Computed values

- Re-doped Σ9 (114)[1-10] symmetric tilt grain boundary in bcc Mo, one impurity atom per 0.84 nm²: RPBE (remark: the same calculation in r2SCAN missed its lab check) min E_seg vs. substitutional solute in bulk Mo (E_seg < 0: segregation favored) -0.53 eV